ZrTi2N3 in Immm, (010) surface, t_film = 4.4 Å / PET-OMAD-S (machine-learned potential) / γ_surf: 1.35 J/m^2
ScZn2Te3H in P-6m2, (11-20) surface, t_film = 9.7 Å / DFT (r2SCAN) (remark: doubtful: it includes the strain energy of another functional's geometry) / γ_surf: 0.10 J/m^2
AuCuSn2 in P-3m1, (10-10) surface, t_film = 14.7 Å / r2SCAN+rVV10+SOC (remark: doubtful: it includes the strain energy of another functional's geometry) / γ_surf: 0.97 J/m^2
WSBr in F-43m, (001) surface, t_film = 5.0 Å / PET-OMat-S (machine-learned potential) / γ_surf: 0.19 J/m^2
LaNi2Si2 in I4/mmm, (100) surface, t_film = 6.1 Å / DFT (PBE) (remark: doubtful: it includes the strain energy of another functional's geometry) / γ_surf: 1.44 J/m^2
In3P2As in P3m1, (11-20) surface, t_film = 4.2 Å / DFT (PBE) (remark: doubtful: it includes the strain energy of another functional's geometry) / γ_surf: 0.46 J/m^2
RuNiAl2 in P4/mmm, (110) surface, t_film = 8.4 Å / SevenNet-l3i5 (machine-learned potential) / γ_surf: 1.76 J/m^2
TaGeSi in P3212, (0001) surface, t_film = 4.4 Å / PET-MAD-S 1.6 (machine-learned potential) / γ_surf: 2.01 J/m^2
CaBGeP in P4/nmm, (100) surface, t_film = 6.0 Å / MACE-MPA-0 (machine-learned potential) / γ_surf: 0.63 J/m^2
LaAu in Cmcm, (010) surface, t_film = 11.4 Å / DFT (PBEsol) / γ_surf: 0.81 J/m^2
PtIrGeSi in Pmn21, (100) surface, t_film = 3.6 Å / DFT (PBE) (remark: doubtful: it includes the strain energy of another functional's geometry) / γ_surf: 1.11 J/m^2
PtPdSi2 in Pmc21, (010) surface, 18.0 Å film / DFT (r2SCAN) (remark: doubtful: it includes the strain energy of another functional's geometry) / γ_surf: 2.09 J/m^2
zincospiroffite (Zn2Te3O8), (001) surface, t_film = 11.5 Å / SCAN (remark: doubtful: it includes the strain energy of another functional's geometry) / γ_surf: 0.42 J/m^2
Fe2Co3 in C2/m, (001) surface, 11.9 Å film / DFT (PBEsol) / γ_surf: 2.99 J/m^2
TiVGe2Si2 in F222, (110) surface, t_film = 4.2 Å / DFT (r2SCAN) (remark: doubtful: it includes the strain energy of another functional's geometry) / γ_surf: 1.33 J/m^2
CaBrCl in P2/m, (110) surface, t_film = 10.6 Å / DFT (r2SCAN) / γ_surf: 0.32 J/m^2
α-quartz GeO2, (0001) surface, t_film = 7.6 Å / DFT (PBEsol) / γ_surf: 0.81 J/m^2
MgZn2O3 in Imm2, (010) surface, t_film = 4.8 Å / DFT (r2SCAN) / γ_surf: 1.21 J/m^2
hcp Ru in P63/mmc, (0001) surface, 12.7 Å film / r2SCAN+SOC (remark: doubtful: it includes the strain energy of another functional's geometry) / γ_surf: 2.76 J/m^2
chalcostibite CuSbS2, (010) surface, t_film = 9.6 Å / PET-MAD-S 1.6 (machine-learned potential) / γ_surf: 0.34 J/m^2
TiNbSi2 in Cmmm, (010) surface, 9.0 Å film / WC (remark: doubtful: it includes the strain energy of another functional's geometry) / γ_surf: 1.51 J/m^2
MnP-type CrP in Pnma, (010) surface, t_film = 6.0 Å / DFT (r2SCAN) (remark: doubtful) / γ_surf: 2.24 J/m^2
W3Ge2Si4 in C2/m, (001) surface, t_film = 9.0 Å / DFT (PBEsol) / γ_surf: 2.91 J/m^2
M'-YTaO4 in P2/c, (010) surface, t_film = 11.1 Å / DFT (PBE) / γ_surf: 0.58 J/m^2